Calculated properties

At the r2SCAN ΔSCF on r2SCAN+rVV10 geometries level, a surface Si atom (bonded to 2 Si, and to C and Ga of the adsorbate; 1.2 Å below the adsorbate-free surface's top heavy atom) beside reacted GaMe3 (split into C2H6Ga (on Si) and CH3 (on Si)) on fluorine-passivated Si(100)-2×1 surface with a single F on every dimer atom (coverage 0.85 per nm²) (remark: its lab check passed, but had no case like this; other products may be lower) shows a core-level Si 2p3/2 binding energy (from the vacuum level of the adsorbate-free surface, calibrated to one measured line) of 105.18 eV, a core-level Si 2p3/2 binding-energy shift (relative to the substrate's own line) of -0.36 eV, an initial-state part of the Si 2p3/2 shift (relative to the substrate's own line) of -0.65 eV and a final-state (screening) part of the Si 2p3/2 shift (relative to the substrate's own line) of 0.29 eV.
According to HSE06-D3(BJ)//r2SCAN+rVV10, the reaction O-H* + HfCp2Cl2 → O-Hf(C5H5)2Cl* + HCl (HfCp2Cl2 = dichlorobis(cyclopentadienyl)hafnium) on SiOCH model surface of methylated a-SiO2 (2.8 Si-CH3/nm², 1.4 OH/nm²) (1.45 nm² cell) (remark: r2SCAN+rVV10 missed its lab check on barriers; one patch of a glass that a learned potential made; the slab may have a lower form) has an activation barrier (from the adsorbed state) of 0.69 eV and a transition-state energy (relative to the separated reactants) of -0.36 eV.
At the ωB97M-V//PBE0-D3(BJ) level, the gas-phase reaction InEt3 + HF → InEt2F + C2H6 (remark: not checked against measurements) shows a reaction enthalpy at 298 K of -125.0 kJ/mol, a Gibbs energy of reaction at 298 K and 1 bar of -127 kJ/mol, a Gibbs energy of reaction at 500 K and 1 bar of -129 kJ/mol and a Gibbs energy of reaction at 700 K and 1 bar of -131 kJ/mol.
At the hybrid DFT (HSE06) level, Mo_Al in alpha-AlF3 shows a distance from the Mo atom to its nearest neighbour, F (charge +3) of 1.81 Å, a displacement of the Mo atom from the lattice site (charge +3) of 0.00 Å, a distance from the Mo atom to its nearest neighbour, F (charge +2) of 1.84 Å, a displacement of the Mo atom from the lattice site (charge +2) of 0.00 Å, a distance from the Mo atom to its nearest neighbour, F (charge +1) of 1.93 Å and a displacement of the Mo atom from the lattice site (charge +1) of 0.00 Å.
At the B2GP-PLYP-D3(BJ)//ωB97X-D3(BJ) level, the gas-phase dissociation GaMe2(NCO) → GaMe(NCO) + CH3 (remark: not checked against measurements) shows a bond dissociation energy at 0 K of 3.18 eV.
At the DFT (r2SCAN) level, the 11 O atoms (those within 4 Å of the defect) at an O vacancy (charge +2; the missing O was bonded to 3 In and 1 Zn; nearest metals In at 2.1 Å, Zn at 2.5 Å, In at 2.6 Å, In at 2.6 Å and In at 3.5 Å) in indium zinc oxide (amorphous, 1 In per 1 Zn) (remark: not checked against measurements; a learned potential made the glass; includes a lasting rearrangement of the glass; without the cell's charged background, about 0.2 eV higher per unit of positive charge) shows a mean initial-state O 1s binding-energy shift (relative to the same atoms without the defect) of -0.25 eV.
At the PBE0-D3(BJ)//ωB97X-D3(BJ) level, the gas-phase dissociative ionization e⁻ + GaH3(OMe2) → GaH2(OMe2) + H⁺ + 2 e⁻ (remark: not checked against measurements) shows a thermochemical threshold energy at 0 K of 17.02 eV.
According to scalar-relativistic Hartree-Fock, a pair of neutral Mg and Cr atoms in vacuum (lowest electronic state found, classical scattering by the repulsive part of the potential, by centre-of-mass energy) (remark: not checked against measurements) has a momentum-transfer cross section (at 100 eV) of 3.07 Å², a momentum-transfer cross section (at 300 eV) of 1.67 Å², a momentum-transfer cross section (at 1000 eV) of 0.739 Å² and a momentum-transfer cross section (at 3000 eV) of 0.334 Å².
According to r2SCAN+rVV10, Mg-substituted wurtzite ZnO (50% cation-site substitution) ((0001) film at +2% biaxial strain, one quasi-random Zn24Mg24O48 cell) (remark: not checked against measurements) has an electromechanical coupling kt² of 31.4 %.
At the ωB97M-V/C-PCM//B3LYP-D4 level, Ge-Ge bond oxidation by HO2⁻ in water (Ge cluster model GeHF2-GeH3) (3 further explicit waters, etchant at 1 mol/L, multistep oxidation) (remark: this method missed its lab check; probably too high, as this functional overestimates saddles with a long O-O bond) shows a Gibbs energy of the second transition state relative to the separated reactants (Ge-O forms, Ge-Ge breaks, O-O breaks and H transfer, 25 °C) of 44.6 kJ/mol.
According to DFT (r2SCAN), N on O's site next to Si on Ga's site in InGaZnO4 (P2/m) (Ga and Zn ordered in rows, charge +2, C1 symmetry, local vibrational mode: the 2nd highest of 3) (remark: its lab check passed, but had no case like this) has an isotope shift of the harmonic wavenumber (³⁰Si in place of ²⁸Si at the defect's Si) of -11.6 cm-1 and an isotope shift of the harmonic wavenumber (¹⁵N in place of ¹⁴N at the defect's N) of -3.3 cm-1.
At the LC-ωPBE level, a threefold-coordinated Si atom (O_3≡Si•) near the interface of SiO2 on polar 4H-SiC faces (4.6 Å into the amorphous SiO2 from interface 1, the Si face, (0001), of 4H-SiC against SiO2, total charge 0, reaction: Si• + H2 → Si-H + H) (remark: one path at one site in one model; the same calculation in HSE06 missed its lab check) shows an energy of the initial state relative to the neutral dangling bond alone and H2 in the gas of 0.06 eV, an energy of the transition state relative to the neutral dangling bond alone and H2 in the gas of 0.58 eV, an energy of the final state relative to the neutral dangling bond alone and H2 in the gas of 0.30 eV and a reaction energy from separated reactants to separated products of 0.25 eV.
According to r2SCAN + SOC + Boltzmann transport with a constant relaxation time, InNi3N (Pm-3m, cubic) (r2SCAN structure) (remark: the same calculation in r2SCAN missed its lab check on Hall coefficients for a constant mean free path) has an ordinary weak-field Hall coefficient at 295 K (negative if electron-like) of 7.94 ×10⁻¹⁰ m³/C.
At the r2SCAN+rVV10 level, the reaction [C5H7O2]* + Ru(tmm)(CO)3 → [C5H7O2]Ru(tmm)(CO)2* + CO (Ru(tmm)(CO)3 = tricarbonyl(trimethylenemethane)ruthenium) at a full inhibitor layer of acetylacetone (enol) (bound by Hacac + NH2* → C5H7O2* + NH3; 3.4 per nm²) on amorphous Si3N4 with 4.3 NH2 and 4.3 NH per nm² (1.16 nm² cell) (remark: not checked against measurements; from a constrained structure, not a true saddle; its edge-sharing tetrahedra may be unusually reactive; one patch of a glass that a learned potential made; the slab has a lower form) shows a transition-state energy (relative to the separated reactants) of 1.41 eV and an activation barrier (from the adsorbed state) of 1.89 eV.
At the ωB97M(2)//PBE0-D3(BJ) level, the gas-phase reaction [InEtCl2]2 → 2 InEtCl2 shows a dissociation enthalpy at 298 K of 139.5 kJ/mol.
According to rev-vdW-DF2, the decomposition of chemisorbed or physisorbed Hf(NH2)Cl to surface-bound Hf(NH)Cl and H on Hf/N-terminated HfN(100) (remark: this method missed its lab check; the program warned about an electronic state; the barrier may be too low, as DFT didn't follow the whole path) has an activation barrier from the adsorbed reactant of 0.81 eV.
At the r2SCAN+rVV10 level, a perovskite cell of 8 SrTiO3 units with 4 of its strontium atoms replaced by calcium (one quasi-random cell, (001) film at -1% biaxial strain, space group Pm) (remark: not checked against measurements; for one orientation of the dopants) shows a mean in-plane stress (positive if tensile) of -2.5 GPa.
According to B2GP-PLYP-D3(BJ)//ωB97X-D3(BJ), the gas-phase dissociation BCl(NMe2)2 → B(NMe2)2 + Cl (remark: not checked against measurements) has a bond dissociation energy at 0 K of 5.16 eV.
According to r2SCAN+rVV10, a free-standing (100) film of 6 cation layers cut from polar orthorhombic (Pca21) Hf0.5Zr0.5O2 (polar axis c, Hf and Zr in alternate planes, with 1 × (O replaced by 2 F) on each face per 26 Å² cell) (remark: not checked against measurements; the k-mesh can miss a band edge) has an electron affinity (from the bulk band edge, polarization's positive face) of 3.63 eV and an electron affinity (from the bulk band edge, polarization's negative face) of 3.83 eV.
According to r2SCAN-D4//ωB97X-D3(BJ), the electron-attachment-induced cleavage of vapor-phase NiHF into neutral NiH and the atomic fluorine anion (remark: not checked against measurements) has a thermochemical threshold energy at 0 K of 1.26 eV.
According to dielectric-dependent range-separated hybrid r2SCAN, free-standing WSi2N4 monolayer with an O adatom (remark: such values missed their lab check) has a transition level above valence band (+1/0) of -0.05 eV, a transition level below conduction band (+1/0) of 3.31 eV, a transition level relative to the vacuum level (+1/0) of -5.84 eV, a transition level above valence band (0/-1) of 0.91 eV, a transition level below conduction band (0/-1) of 2.35 eV and a transition level relative to the vacuum level (0/-1) of -4.88 eV.
According to PBEsol on rescaled r2SCAN geometries, a freestanding 4.03 nm (111) film of Ag (Fm-3m, cubic) (17 atomic layers, 300 K, current along [10-1]) (remark: not checked against measurements) has a ballistic conductance per width (Fermi level shifted by -0.2 eV) of 45.6 G₀/nm, a ballistic conductance per width (Fermi level shifted by -0.1 eV) of 46.3 G₀/nm, a ballistic conductance per width (Fermi level shifted by +0.1 eV) of 47.0 G₀/nm and a ballistic conductance per width (Fermi level shifted by +0.2 eV) of 47.3 G₀/nm.
At the r2SCAN+rVV10 level, the reaction Si-O + H2O → Si-OH + H-O of one molecule with one Si-O bond in amorphous Si44O66 cell representing SiOₓ at x = 1.5 (at one 1.63 Å bond picked as typical, with the attacked Si bonded to 4 O, and the leaving O to 2 Si at an angle of 156° to the bond) (remark: this method missed its lab check on reaction energies; the glass is a bond-switching model) shows a reaction energy (from the free gas and the empty glass, negative if favourable) of 0.39 eV.
According to r2SCAN+rVV10, rutile-phase TiO2 ((111) film strained 50% of the way to the lattice of MoO2, space group C2/c) (remark: not checked against measurements) has a strain energy relative to the stress-free cell of 24.4 meV per formula unit, a mean in-plane stress (positive if tensile) of 4.8 GPa, a strain imposed on the film's plane through the basal lattice constant (positive if tensile) of 2.88 % and a strain imposed on the film's plane through lattice constant c (positive if tensile) of -2.88 %.